Simulation summary

When Al substituting for Mg in magnesia (MgO) (1E20 defects/cc, defect charge +1, free-carrier scattering off) is calculated with PBEsol (partly with r2SCAN force constants) + T-matrix and Boltzmann transport (remark: the same calculation in r2SCAN missed its lab check on dopants that give free carriers), the average inverse relaxation time for phonon-defect scattering at 2 THz (mass term only) is 0.0012 ns⁻¹, the average inverse relaxation time for phonon-defect scattering at 3 THz (mass term only) is 0.0069 ns⁻¹, the average inverse relaxation time for phonon-defect scattering at 4 THz (mass term only) is 0.025 ns⁻¹, the average inverse relaxation time for phonon-defect scattering at 6 THz (mass term only) is 0.21 ns⁻¹, the average inverse relaxation time for phonon-defect scattering at 8 THz (mass term only) is 2.5 ns⁻¹ and the average inverse relaxation time for phonon-defect scattering at 12 THz (mass term only) is 1.3 ns⁻¹. We ran PBEsol (partly with r2SCAN force constants) + T-matrix and Boltzmann transport on N on a lattice site in diamond (carbon) (neutral charge state, 1 unpaired electron, defect concentration 1 × 10²⁰ cm⁻³) (remark: the same calculation in r2SCAN missed its lab check; leaves out scattering by the defect's spin or reorientation; from a small supercell, whose images affect the defect strongly) and found that its average inverse relaxation time for phonon-defect scattering at 4 THz (mass term only) is 0.0013 ns⁻¹, its average inverse relaxation time for phonon-defect scattering at 6 THz (mass term only) is 0.0067 ns⁻¹, its average inverse relaxation time for phonon-defect scattering at 8 THz (mass term only) is 0.023 ns⁻¹, its average inverse relaxation time for phonon-defect scattering at 12 THz (mass term only) is 0.16 ns⁻¹, its average inverse relaxation time for phonon-defect scattering at 16 THz (mass term only) is 0.94 ns⁻¹ and its average inverse relaxation time for phonon-defect scattering at 24 THz (mass term only) is 2.6 ns⁻¹. We ran PBEsol (partly with r2SCAN force constants) + T-matrix and Boltzmann transport on Ag substituting for Si in beta-carborundum (charge q = 0, 2S = 3, n_def = 1×10²⁰ cm⁻³) (remark: the same calculation in r2SCAN missed its lab check; leaves out scattering by the defect's spin or reorientation; from a small supercell, whose images affect the defect strongly) and found that its average inverse relaxation time for phonon-defect scattering at 2 THz (mass term only) is 0.79 ns⁻¹, its average inverse relaxation time for phonon-defect scattering at 3 THz (mass term only) is 6.3 ns⁻¹, its average inverse relaxation time for phonon-defect scattering at 4 THz (mass term only) is 45 ns⁻¹, its average inverse relaxation time for phonon-defect scattering at 6 THz (mass term only) is 270 ns⁻¹, its average inverse relaxation time for phonon-defect scattering at 8 THz (mass term only) is 78 ns⁻¹ and its average inverse relaxation time for phonon-defect scattering at 12 THz (mass term only) is 60 ns⁻¹. When As substituting for Zn in zinc(II) oxide (ZnO) (1E20 defects/cc, defect charge +3, free-carrier scattering off) is calculated with r2SCAN + T-matrix and Boltzmann transport (remark: this method missed its lab check on dopants that give free carriers), the average inverse relaxation time for phonon-defect scattering at 1.5 THz (mass term only) is 0.023 ns⁻¹, the average inverse relaxation time for phonon-defect scattering at 2 THz (mass term only) is 0.090 ns⁻¹, the average inverse relaxation time for phonon-defect scattering at 3 THz (mass term only) is 1.3 ns⁻¹ and the average inverse relaxation time for phonon-defect scattering at 4 THz (mass term only) is 1.5 ns⁻¹. We ran HSE06 (partly with r2SCAN force constants) + T-matrix and Boltzmann transport on F on As's site in cubic BAs (F-43m) (charge +1, 1 unpaired electron, F relaxed off the site, no free-carrier scattering, 1e20 defects/cm³) (remark: the same calculation in r2SCAN missed its lab check on dopants that give free carriers; leaves out scattering by the defect's spin or reorientation; from a small supercell, whose images affect the defect strongly) and found that its average inverse relaxation time for phonon-defect scattering at 1.5 THz (mass term only) is 0.11 ns⁻¹, its average inverse relaxation time for phonon-defect scattering at 2 THz (mass term only) is 0.35 ns⁻¹, its average inverse relaxation time for phonon-defect scattering at 3 THz (mass term only) is 1.7 ns⁻¹, its average inverse relaxation time for phonon-defect scattering at 4 THz (mass term only) is 5.8 ns⁻¹, its average inverse relaxation time for phonon-defect scattering at 6 THz (mass term only) is 35 ns⁻¹ and its average inverse relaxation time for phonon-defect scattering at 8 THz (mass term only) is 62 ns⁻¹. When H on O's site in alpha-Al2O3 (R-3c) (charge +1, no free-carrier scattering, 1e20 defects/cm³) is calculated with PBEsol (partly with r2SCAN force constants) + T-matrix and Boltzmann transport (remark: the same calculation in r2SCAN missed its lab check on dopants that give free carriers), the average inverse relaxation time for phonon-defect scattering at 2 THz (mass term only) is 0.023 ns⁻¹, the average inverse relaxation time for phonon-defect scattering at 3 THz (mass term only) is 0.11 ns⁻¹, the average inverse relaxation time for phonon-defect scattering at 4 THz (mass term only) is 0.32 ns⁻¹, the average inverse relaxation time for phonon-defect scattering at 6 THz (mass term only) is 1.4 ns⁻¹, the average inverse relaxation time for phonon-defect scattering at 8 THz (mass term only) is 2.6 ns⁻¹ and the average inverse relaxation time for phonon-defect scattering at 12 THz (mass term only) is 14 ns⁻¹. When W substituting for Ga in IGZO (ZnInGaO₄) (R3m) (ordered model, q = +3, n_def = 1×10²⁰ cm⁻³, without phonon-carrier scattering) is calculated with HSE06 (partly with r2SCAN force constants) + T-matrix and Boltzmann transport (remark: the same calculation in r2SCAN missed its lab check on dopants that give free carriers; the real, disordered material conducts heat much less well), the average inverse relaxation time for phonon-defect scattering at 0.5 THz (mass term only) is 0.015 ns⁻¹, the average inverse relaxation time for phonon-defect scattering at 1 THz (mass term only) is 0.26 ns⁻¹, the average inverse relaxation time for phonon-defect scattering at 1.5 THz (mass term only) is 1.6 ns⁻¹, the average inverse relaxation time for phonon-defect scattering at 2 THz (mass term only) is 6.6 ns⁻¹, the average inverse relaxation time for phonon-defect scattering at 3 THz (mass term only) is 13 ns⁻¹ and the average inverse relaxation time for phonon-defect scattering at 4 THz (mass term only) is 47 ns⁻¹. When F substituting for P in gallium(III) phosphide (GaP) (1×10²⁰ cm⁻³ defects in the +2 charge state, F displaced from the lattice site on relaxation, without phonon–carrier scattering) is calculated with HSE06 (partly with r2SCAN force constants) + T-matrix and Boltzmann transport (remark: the same calculation in r2SCAN missed its lab check on dopants that give free carriers), the average inverse relaxation time for phonon-defect scattering at 0.5 THz (mass term only) is 0.00026 ns⁻¹, the average inverse relaxation time for phonon-defect scattering at 1 THz (mass term only) is 0.0043 ns⁻¹, the average inverse relaxation time for phonon-defect scattering at 1.5 THz (mass term only) is 0.024 ns⁻¹, the average inverse relaxation time for phonon-defect scattering at 2 THz (mass term only) is 0.095 ns⁻¹ and the average inverse relaxation time for phonon-defect scattering at 3 THz (mass term only) is 0.93 ns⁻¹. When Mg substituting for Zn in zinc(II) selenide (ZnSe) (neutral, defect concentration 1 × 10²⁰ cm⁻³) is calculated with r2SCAN + T-matrix and Boltzmann transport (remark: this method missed its lab check), the average inverse relaxation time for phonon-defect scattering at 0.5 THz (mass term only) is 0.0069 ns⁻¹, the average inverse relaxation time for phonon-defect scattering at 1 THz (mass term only) is 0.14 ns⁻¹, the average inverse relaxation time for phonon-defect scattering at 1.5 THz (mass term only) is 1.0 ns⁻¹, the average inverse relaxation time for phonon-defect scattering at 2 THz (mass term only) is 6.7 ns⁻¹ and the average inverse relaxation time for phonon-defect scattering at 3 THz (mass term only) is 43 ns⁻¹. We ran PBEsol (partly with r2SCAN force constants) + T-matrix and Boltzmann transport on B on Sb's site in zinc-blende GaSb (F-43m) (charge -2, no free-carrier scattering, 1e20 defects/cm³) (remark: the same calculation in r2SCAN missed its lab check on dopants that give free carriers; the host's gap nearly or wholly closes in this functional) and found that its average inverse relaxation time for phonon-defect scattering at 0.5 THz (mass term only) is 0.053 ns⁻¹, its average inverse relaxation time for phonon-defect scattering at 1 THz (mass term only) is 0.96 ns⁻¹, its average inverse relaxation time for phonon-defect scattering at 1.5 THz (mass term only) is 8.8 ns⁻¹, its average inverse relaxation time for phonon-defect scattering at 2 THz (mass term only) is 33 ns⁻¹ and its average inverse relaxation time for phonon-defect scattering at 3 THz (mass term only) is 18 ns⁻¹. We ran HSE06 (partly with r2SCAN force constants) + T-matrix and Boltzmann transport on F substituting for O in beta-gallia (C2/m) (3-fold O site, two of its bonds to octahedral Ga, q = +1, without phonon-carrier scattering, defect density 1e20 cm⁻³) (remark: the same calculation in r2SCAN missed its lab check on dopants that give free carriers; the longest shear waves are probably too slow) and found that its average inverse relaxation time for phonon-defect scattering at 1 THz (mass term only) is 0.00014 ns⁻¹. We ran HSE06 (partly with r2SCAN force constants) + T-matrix and Boltzmann transport on As substituting for P in zinc-blende boron monophosphide (F4̄3m) (neutral, defect concentration 1 × 10²⁰ cm⁻³) (remark: the same calculation in r2SCAN missed its lab check) and found that its average inverse relaxation time for phonon-defect scattering at 1.5 THz (mass term only) is 0.073 ns⁻¹, its average inverse relaxation time for phonon-defect scattering at 2 THz (mass term only) is 0.25 ns⁻¹, its average inverse relaxation time for phonon-defect scattering at 3 THz (mass term only) is 1.7 ns⁻¹, its average inverse relaxation time for phonon-defect scattering at 4 THz (mass term only) is 8.4 ns⁻¹, its average inverse relaxation time for phonon-defect scattering at 6 THz (mass term only) is 170 ns⁻¹ and its average inverse relaxation time for phonon-defect scattering at 8 THz (mass term only) is 85 ns⁻¹.